Simulation summary

| Crystal | Space group | Method | Result |
|---|---|---|---|
| orthorhombic iron nickel boride FeNiB2 | Amm2 | DFT (PBEsol) | cell length a 2.990 angstrom; b-axis lattice constant 2.855 angstrom; c-axis length 7.272 angstrom; calculated density 7.283 g cm⁻³; average distance from each atom to its closest neighbor 1.951 angstrom; distance from iron to the closest atom in its first coordination shell 2.090 angstrom |
| hexagonal AsIn2P2Sc | P-6m2 | PBE+D3(BJ) | cell length a 4.429 angstrom; c-axis length 9.526 angstrom; calculated density 4.222 g cm⁻³; average distance from each atom to its closest neighbor 2.557 angstrom; distance from phosphorus to the closest atom in its first coordination shell 2.557 angstrom; longest center-to-vertex distance in the P coordination polyhedron 2.816 angstrom |